ScTiBiAlO6 (No. 146) by GGA-PBEsol → net spin moment 0.06 μB/atom
RhCo (No. 166), (11-20) surface, 4.0 Å thick film by GGA-PBE → vacuum work function 4.35 eV